Simulation summary

At the r2SCAN+rVV10 level, a cubic SrO(100)/cubic Cu<sub>3</sub>TaSe<sub>4</sub>(100) stack shows a minimum atom–atom distance between film and substrate of 1.86 angstrom.